Computed values

HSE06-D3(BJ)//r2SCAN+rVV10 predicts that the reaction SiH2Cl2(g) → SiH2Cl* + Cl* (dissociative adsorption; the two halves go to the two atoms of one dimer) at whichever two nearby dimer atoms give the lowest path (bare Si and bare Si) on clean Si-terminated Ge(001)-(2×1) (2.56 nm² slab cell) (remark: not checked against measurements) has an adsorption energy before reaction (negative if bound) of -0.55 eV, a reaction energy (from the separated reactants to the product) of -2.45 eV and a reaction energy (from the separated reactants to the product, at the best site found) of -2.54 eV.